| compound | symmetry | system | functional | remark | result |
|---|---|---|---|---|---|
| lone Zr in HfO2, 3.25 nm on 1.4 nm of SiO2 with a dipole of +0.4 V | - | - | HSE06 trap levels in a Markov noise model with charge-sheet steps | - | common logarithm of the RTN level in µV 2.27 |
| CuLa3S7Si | P6_3 | - | r²SCAN | - | calculated bandgap energy 2.03 eV |
| LaIrAgSn2 | P4/nmm | - | r²SCAN | - | atomic volume 23.3 Å³ per atom |
| AlNiYb | P-62m | - | r²SCAN | - | mass per unit volume 8.18 g cm⁻³; energy relative to competing phases 33 meV/atom; atomization energy per atom 3.90 eV per atom; electronic DOS g(E_F) 1.10 per eV per atom |
| Ge3Nb2Ti3 | P6_3/mcm | - | r²SCAN | - | net magnetic moment μ 0.00 μB/atom |
| GeTi2Zr | P4/mmm | - | r²SCAN | - | ΔE_f -0.60 eV per atom |
| Mn⁴⁺-doped Cs2SiF6 at 7 GPa | - | - | embedded-cluster CASCI(3,5) on r2SCAN orbitals | - | position of the ²E level 1.793 eV; E_Stokes(⁴T_2) 0.359 eV; optical emission energy 1.793 eV |
| BeCl5Tb | C2/c | - | r2SCAN+rVV10 | - | atomic volume 27.1 Å³ per atom |
| substitutional carbon complex at sites B(-1,-2), B(-3,-3), N(-1,-2) and N(-1,-3) in hexagonal boron nitride under an applied strain of (−1%, −1%) | - | - | Our DFT code (PBE) | - | Huang-Rhys (HR) factor S 2.52; dipole moment change on excitation 18.9 D; triplet-state energy 1.34 eV |
| BiBrCl5Tl | C2/m | - | vdW-DF3-opt2 | - | ΔE_f -0.87 eV per atom |
| InN | F-43m | (111) surface | r2SCAN+rVV10 | - | specific surface energy 2.36 J m⁻² |
| CuI with 30% CuBr, doped with 10^16 cm⁻³ Li, grown at 225 °C with anion share 0.7 | - | - | VASP (PBEsol with hybrid band edges) | - | log10 of the hole concentration in cm⁻³ 18.21 |
| hexagonal AlPdTb | - | - | r²SCAN | - | atomic volume 19.8 Å³ per atom |
| PbFCl-type CaHCl | P4/nmm | face: (0 0 1) | a learned potential, on slabs that it relaxed and DFT didn't | - | weighted surface energy ⟨γ⟩ from the Wulff construction (slabs optimised with an ML potential, not with DFT) 0.40 J m⁻²; area fraction of the dominant facet family in the Wulff shape (MLIP-relaxed slabs, no DFT relaxation) 54 %; Wulff shape flatness (MLIP-relaxed slabs, no DFT relaxation) 2.79; equilibrium morphology elongation (slabs optimised with an ML potential, not with DFT) 1; sphericity Ψ of the Wulff construction from slabs optimized with a machine-learned interatomic potential and not with DFT 0.78; Wulff area fraction of {001} from slabs relaxed with a machine-learned potential and not with DFT 54 % |
| Y2NiPt | Fm-3m | (110) surface, no spin | r²SCAN | - | specific surface energy 1.13 J m⁻² |
| BIO3Pb2 | P321 | - | HSE06+D3 | - | net magnetic moment μ 0.00 μB/atom |
| ScIr2B2 | Fddd | - | r²SCAN | - | atomic volume 13.8 Å³ per atom |
| LuNaO2 (10-17) | R-3m | - | r²SCAN | - | specific surface energy 0.98 J m⁻² |
| As2ErNi2 | I4/mmm | - | LDA | 4f levels left out | calculated bandgap energy 0.00 eV |
| AlNi2Tb2 | Immm | - | r²SCAN | - | atomic volume 18.6 Å³ per atom |
| aluminum orthovanadate (AlVO4) | R32 | - | HSE | - | calculated bandgap energy 4.34 eV |
| AcGa2Ru | Cmcm | - | r²SCAN | - | mass per unit volume 9.05 g cm⁻³; energy relative to competing phases 64 meV/atom; atomization energy per atom 4.39 eV per atom; electronic DOS g(E_F) 0.42 per eV per atom |
| potassium ferrate(V) (K3FeO4) | I-42m | - | r2SCAN+U | - | mass per unit volume 2.46 g cm⁻³ |
| IrSi2 (11-1) | C2/m | - | PET-MAD, on structures that it relaxed and DFT didn't | on (11−1), nearest to Ir and Si | CH4 dissociation final-state energy E_FS (adjacent fragments, ML potential energies and geometries) -0.07 eV |